{"compound": "hydroxylated hexagonal La2O3(0001) with a surface OH concentration of 10.0 × 10¹⁴ cm⁻²", "system": "N atom (in C6H18N3Ti; bonded to 2 C and Ti; accepting an H bond from O; one of 3 alike) of the adsorbed product of the step O-H* + Ti(NMe2)4 → O-Ti(NMe2)3* + HNMe2, coverage 0.83 per nm²", "method": "HSE06 ΔSCF on r2SCAN+rVV10 geometries", "remark": "its lab check passed, but had no case like this; one of several forms of this termination; the surface is metastable, as it has a lower form; the product may have lower forms; a little less sure, as it converged slowly", "BE(N 1s) relative to E_vac of the surface prior to adsorption (single-line experimental calibration) [eV]": 401.31}
{"compound": "clean TiN(100)", "system": "N atom (bonded to 2 C and Sn, and to Ti of the surface) of intact adsorbed Sn(NMe2)4, coverage 0.86 per nm²", "method": "PBEsol ΔSCF on r2SCAN+rVV10 geometries", "remark": "its lab check passed, but had no case like this; at best metastable, as a reacted form is lower", "N 1s core-level binding energy (CLBE, Fermi-level reference, aligned to one measured peak) [eV]": 399.70, "N 1s binding energy shift relative to the substrate peak [eV]": 2.27}
{"compound": "adsorbate-free β-Si3N4(0001)", "system": "N atom (in C6H18N3Si; bonded to 2 C and Si, and to Si of the surface; N-C 1.49 to 1.50 Å, N-Si 2.02 Å, N-surface Si 1.81 Å) of reacted SiH(NMe2)3 (split into C6H18N3Si (on N and Si) and H (on N)), coverage 0.67 per nm²", "method": "r2SCAN ΔSCF on r2SCAN+rVV10 geometries", "remark": "its lab check passed, but had no case like this; the surface is metastable, as it has a lower form; other products may be lower", "BE(N 1s) relative to E_vac of the surface prior to adsorption (single-line experimental calibration) [eV]": 405.59, "N 1s binding energy shift relative to the substrate peak [eV]": 2.95, "initial-state contribution to the N 1s core-level shift relative to the substrate peak [eV]": 2.65, "final-state relaxation term in BE(N 1s) − BE(substrate N 1s) [eV]": 0.30}
{"compound": "fluorinated wurtzite ZnO(10-10) (F coverage 11.9 nm⁻²)", "system": "N atom (bonded to 2 H and C, and to Zn of the surface; donating an H bond to F) of intact adsorbed aniline, coverage 0.75 per nm²", "method": "PBEsol ΔSCF on r2SCAN+rVV10 geometries", "remark": "its lab check passed, but had no case like this; the surface is metastable, as it has a lower form; a bond of the surface opens", "BE(N 1s) relative to E_vac of the surface prior to adsorption (single-line experimental calibration) [eV]": 407.03}